First-principles data

compound	symmetry	case	functional	result
Pd$_{4}$Ag$_{5}$	I4/mmm	-	r2SCAN	lattice parameter a 8.500 Å; unit-cell parameter c 4.020 Å
VPd3	Pm-3m	Ce substituting for V, 1 in 8	PBEsol	lattice parameter a 3.871 Å; mean distance between the dopant and its 12 nearest neighbours 2.812 Å; change in cell volume per atom 2.634 %
Rh$_{3}$GeBi$_{2}$	Cm	-	r2SCAN	lattice parameter a 6.771 Å; b lattice parameter 11.70 Å; unit-cell parameter c 5.757 Å
Zr$_{2}$IrNi$_{3}$Si$_{4}$	P$\bar{4}$m2	-	r2SCAN	lattice parameter a 3.845 Å; unit-cell parameter c 9.434 Å
A15 Mo3Ge	Pm-3n	Bi substituting for Mo, 1 in 24	r2SCAN	lattice parameter a 4.977 Å; mean distance between the dopant and its 14 nearest neighbours 2.970 Å; change in cell volume per atom 2.582 %
ZrTi$_{2}$TaN$_{4}$	P2/m	-	r2SCAN	lattice parameter a 5.346 Å; b lattice parameter 3.089 Å; unit-cell parameter c 5.354 Å
La$_{2}$Pt$_{3}$AgSn$_{4}$	P$\bar{4}$m2	germanium dopant on a tin site (GeSn) (site 2 of 3), 1 of 16 replaced	r2SCAN	lattice parameter a 4.614 Å; unit-cell parameter c 10.74 Å; mean distance between the dopant and its 4 nearest neighbours 2.551 Å; change in cell volume per atom -0.835 %
Sc$_{2}$Co$_{3}$Pt	R$\bar{3}$m	zinc dopant on a cobalt site (ZnCo), 8.33% Zn-doped	PBEsol	lattice parameter a 4.826 Å; unit-cell parameter c 12.67 Å; mean distance between the dopant and its 12 nearest neighbours 2.719 Å; change in cell volume per atom 0.897 %
NbSe$_{2}$	P6$_{3}$/mmc	zinc dopant on a niobium site (ZnNb) (site 1 of 2), 1 of 12 replaced	r²SCAN+D3(BJ)	lattice parameter a 3.499 Å; unit-cell parameter c 24.81 Å; mean distance between the dopant and its 6 nearest neighbours 2.596 Å; change in cell volume per atom 0.969 %
Sr$_{3}$TaGa$_{2}$O$_{9}$	P$\bar{3}$m1	-	r2SCAN	lattice parameter a 5.550 Å; unit-cell parameter c 6.856 Å
CuC$_{2}$N$_{3}$	Cmcm	ruthenium dopant on a copper site (RuCu), 1 of 6 replaced	r²SCAN+D3(BJ)	lattice parameter a 3.331 Å; b lattice parameter 5.743 Å; unit-cell parameter c 15.74 Å; mean distance between the dopant and its 2 nearest neighbours 1.971 Å; change in cell volume per atom -1.047 %
Hf$_{3}$Zr$_{2}$N$_{4}$	C2/m	carbon dopant on a nitrogen site (CN) (next to 5 Hf and 1 Zr), 8.33% C-doped	r2SCAN	lattice parameter a 10.68 Å; b lattice parameter 3.211 Å; unit-cell parameter c 7.932 Å; mean distance between the dopant and its 6 nearest neighbours 2.271 Å; change in cell volume per atom 0.577 %
Ti$_{4}$AuGa$_{3}$	P4/mmm	indium dopant on a gallium site (InGa) (site 2 of 2), 1 of 12 replaced	r2SCAN	lattice parameter a 2.830 Å; unit-cell parameter c 15.92 Å; mean distance between the dopant and its 12 nearest neighbours 2.856 Å; change in cell volume per atom 1.464 %
V$_{15}$Al	Pm$\bar{3}$m	-	r2SCAN	lattice parameter a 5.984 Å
HfWC	P31m	niobium dopant on a tungsten site (NbW), 16.7% Nb-doped	r2SCAN	lattice parameter a 5.428 Å; unit-cell parameter c 4.980 Å; mean distance between the dopant and its 3 nearest neighbours 2.192 Å; change in cell volume per atom 1.227 %
TaNi6Zn	P4/mmm	W substituting for Ta, 1 in 4	r2SCAN	lattice parameter a 3.600 Å; unit-cell parameter c 7.042 Å; mean distance between the dopant and its 12 nearest neighbours 2.516 Å; change in cell volume per atom -0.426 %
Au9AgIn2	P4/mmm	-	r2SCAN	lattice parameter a 4.149 Å; unit-cell parameter c 12.60 Å
Ti$_{4}$NbGa$_{3}$	I4/mmm	-	r2SCAN	lattice parameter a 4.405 Å; unit-cell parameter c 13.15 Å
WMoRuIr	Pmmm	palladium dopant on a ruthenium site (PdRu), 1 of 8 replaced	r2SCAN	lattice parameter a 3.861 Å; b lattice parameter 3.905 Å; unit-cell parameter c 3.914 Å; mean distance between the dopant and its 12 nearest neighbours 2.774 Å; change in cell volume per atom 0.146 %
Hf$_{6}$CN$_{5}$	R$\bar{3}$	phosphorus dopant on a nitrogen site (PN) (site 1 of 3), 1 of 20 replaced	r2SCAN	lattice parameter a 5.512 Å; unit-cell parameter c 16.45 Å; mean distance between the dopant and its 6 nearest neighbours 2.444 Å; change in cell volume per atom 2.222 %
Y$_{3}$Ag$_{2}$Al	P4/mmm	-	r2SCAN	lattice parameter a 3.604 Å; unit-cell parameter c 10.96 Å
Nb$_{3}$Au$_{2}$	I4/mmm	arsenic dopant on a gold site (AsAu), 1 of 10 replaced	r2SCAN	lattice parameter a 3.400 Å; unit-cell parameter c 15.35 Å; mean distance between the dopant and its 14 nearest neighbours 3.066 Å; change in cell volume per atom 0.235 %
YAgSTe	C2/m	-	HSE06	lattice parameter a 7.833 Å; b lattice parameter 4.524 Å; unit-cell parameter c 11.90 Å; theoretical density 5.754 g/cm3; nearest-neighbor distance averaged over all atoms 2.786 Å; S–neighbour distance averaged over the 7 closest atoms 2.980 Å
In$_{3}$GaTe$_{2}$Se$_{2}$	P3m1	chlorine dopant on a selenium site (ClSe) (site 4 of 4), 1 of 12 replaced	r²SCAN+D3(BJ)	lattice parameter a 4.130 Å; unit-cell parameter c 34.04 Å; mean distance between the dopant and its 3 nearest neighbours 2.709 Å; change in cell volume per atom 0.669 %